Simulation summary

Compound; Symmetry; Case; Theory; Remark; Result
beta-Lu2Si2O7; -; Li_Si, site fraction 1/6; GGA-PBEsol; -; substitution energy 10.7 eV
Mn2As2O7; C2/m; -; r2SCAN meta-GGA; not the ground state; net moment 0.9 μB per atom